{"formula": "K₂PdTe₂(011) surface", "sg": "Immm, orthorhombic", "xc": "r²SCAN+rVV10", "ionisation energy [eV]": 3.77}
{"formula": "B4As3S4", "sg": "P-3", "case": "(0001) surface", "xc": "r²SCAN+rVV10", "ionisation energy [eV]": 5.53}
{"formula": "BeAl₂SnN₄(010) surface", "sg": "Cm, monoclinic", "xc": "DFT (r2SCAN)", "ionisation energy [eV]": 4.90}
{"formula": "TlLa₄AlTiTa₄O₂₀(001) surface", "sg": "P1̄, triclinic", "xc": "DFT (r2SCAN)", "ionisation energy [eV]": 7.41}
{"formula": "ScSbS3", "sg": "Pnma", "case": "(001) surface", "xc": "DFT (r2SCAN)", "ionisation energy [eV]": 6.04}
{"formula": "ordered BeTe₀.₇₅Se₀.₂₅(102) surface", "sg": "I4̄2m, tetragonal", "xc": "r²SCAN+rVV10", "ionisation energy [eV]": 5.66}
{"formula": "Mg4Po3Se", "sg": "I-42m", "case": "(102) surface", "xc": "DFT (r2SCAN)", "ionisation energy [eV]": 5.70}
{"formula": "Ti₃GeO₈(101) surface", "sg": "C222, orthorhombic", "xc": "DFT (r2SCAN)", "ionisation energy [eV]": 7.43}
{"formula": "Al2O3", "sg": "P63/mmc", "case": "(10-14) surface", "xc": "DFT (r2SCAN)", "ionisation energy [eV]": 6.90}
{"formula": "Li₂BaSnSe₄(100) surface", "sg": "I4̄2m, tetragonal", "xc": "DFT (r2SCAN)", "ionisation energy [eV]": 6.29}
{"formula": "Li₄CaAs₂(0001) surface", "sg": "R3̄m, rhombohedral", "xc": "r²SCAN+rVV10", "ionisation energy [eV]": 3.24}
{"formula": "RbKBa₃Hf₂O₅ClF₅(001) surface", "sg": "P4/nmm, tetragonal", "xc": "r²SCAN+rVV10", "ionisation energy [eV]": 4.99}
{"formula": "Sr₂Ca₃CdO₆(103) surface", "sg": "Fddd, orthorhombic", "xc": "DFT (r2SCAN)", "ionisation energy [eV]": 4.11}
{"formula": "anti-bixbyite Zn₃N₂(111) surface", "xc": "DFT (r2SCAN)", "ionisation energy [eV]": 4.09}
{"formula": "Li₃Al₃Sb₄(110) surface", "sg": "P4̄2m, tetragonal", "xc": "r²SCAN+rVV10", "ionisation energy [eV]": 4.23}
{"formula": "Ca₄V₂O₉(100) surface", "sg": "P2₁/c, monoclinic", "xc": "r²SCAN+U", "ionisation energy [eV]": 6.88}
{"formula": "BiIn₂O₃F₃(010) surface", "sg": "P2/c, monoclinic", "xc": "r²SCAN+rVV10", "ionisation energy [eV]": 7.97}
{"formula": "AuVO₄(001) surface", "sg": "P4/n, tetragonal", "xc": "DFT (r2SCAN)", "ionisation energy [eV]": 7.69}
{"formula": "Ba₈Ni₃Ta₄O₂₄(0001) surface", "sg": "R3̄m, rhombohedral", "case": "without spin polarization", "xc": "r²SCAN+U", "ionisation energy [eV]": 4.58}
{"formula": "MgGa₂SnN₄(101) surface", "sg": "P4̄2₁c, tetragonal", "xc": "DFT (r2SCAN)", "ionisation energy [eV]": 5.18}
{"formula": "MgSi2O5", "sg": "Pbcn", "case": "(010) surface", "xc": "DFT (r2SCAN)", "ionisation energy [eV]": 7.41}
{"formula": "LiCa₄GaAs₂Te₃(101) surface", "sg": "P2/m, monoclinic", "xc": "r²SCAN+rVV10", "ionisation energy [eV]": 4.63}
{"formula": "La₂SnO₅(210) surface", "sg": "Pnma, orthorhombic", "xc": "DFT (r2SCAN)", "ionisation energy [eV]": 6.02}
{"formula": "BiCdZnO₂(PO₄)", "sg": "Pnma, orthorhombic", "case": "(301) facet", "xc": "DFT-PBEsol", "ionisation energy [eV]": 5.32}
{"formula": "alpha-Mg₂GeO₄(100) surface", "xc": "r²SCAN+rVV10", "ionisation energy [eV]": 5.94}
{"formula": "Cs2PbTe2", "sg": "P-1", "case": "(011) surface", "xc": "DFT (r2SCAN)", "ionisation energy [eV]": 3.36}
{"formula": "double perovskite Ca₂GaNbO₆(010) surface", "xc": "DFT (r2SCAN)", "ionisation energy [eV]": 7.08}
{"formula": "ScInSe₂(0001) surface", "sg": "R3̄m, rhombohedral", "xc": "r²SCAN+rVV10", "ionisation energy [eV]": 4.33}
{"formula": "Mn2Cr5SbO12", "sg": "P-3m1", "case": "(10-10) surface", "xc": "r²SCAN+U", "ionisation energy [eV]": 4.87}
{"formula": "KMgBi(101̄2) surface", "sg": "P6₃/mmc, hexagonal", "xc": "DFT (r2SCAN)", "ionisation energy [eV]": 3.10}
{"formula": "Be₃Rh₂I₁₂(0001) surface", "sg": "P622, hexagonal", "xc": "DFT (r2SCAN)", "ionisation energy [eV]": 6.15}
{"formula": "CuCrO₄(001) surface", "sg": "Imma, orthorhombic", "xc": "r²SCAN+U", "ionisation energy [eV]": 8.40}